HSE06-D3(BJ) on r2SCAN+rVV10 geometries gives a bilayer of boron phosphide on MoSSe (S-Mo-Se from the bottom) in AbA Ac stacking (sites lettered from the bottom, anions in capitals, strained to a common lattice) (remark: not checked against measurements; sensitive to the layer spacing, which this method didn't relax) an energy vs. the AbA Ba stacking of 42.94 meV per unit cell.